We ran r2SCAN+rVV10 on ordered Mg0.5Hg0.5Se (space group #11) and found that its hull distance is 52 meV per atom, its atomization energy per atom is 2.80 eV per atom, its density is 6.56 g cm⁻³ and its ΔEf with SOC is -0.817 eV per atom.